## InGaZnO4 (amorphous), In atom (bonded to 5 O and 1 H; to 6 O without the defect; 2.19 Å from the defect) at interstitial H (charge -1; as H on metal; nearest metals In at 1.9 Å, In at 2.2 Å, Ga at 2.6 Å, Ga at 2.6 Å and Zn at 2.8 Å)
HSE06 on r2SCAN geometries results
remark: such values missed their lab check, which had only other elements; a learned potential made the glass; usually not the lowest form at this charge
¹¹⁵In nuclear quadrupole coupling constant (C_Q): -166 MHz